Task: estimate the r2SCAN, from the Fermi surface result for TaPd3 in Pm-3m.
Answer: average plasma frequency 4.14 eV

Q: What does r2SCAN, from the Fermi surface give for V4AlC3 MAX phase?
A: The average plasma frequency is 2.52 eV.